Within PBEsol, a neutral missing aluminum atom (next to 12 Al) in CoCuAl4 (P3m1) (24-atom host supercell, chemical potentials taken from the elemental phases) is found to have a formation energy of 0.79 eV.